bare Mo(110) surface, reaction InCp → In* + C5H5* (InCp = (cyclopentadienyl)indium) at a full inhibitor layer of aniline (bound by aniline → C6H6N* + ½ H2; 2.6 per nm²), less one molecule per cell,, 1.54 nm² supercell / r²SCAN+rVV10 / shortest reacting In–C bond distance in the transition-state structure, of 5: 2.72 Å / r_TS(In–C), longest of 5 reacting contacts: 4.76 Å / transition-state In–Mo distance (reacting atoms): 2.71 Å / transition-state C–Mo distance (reacting atoms): 2.37 Å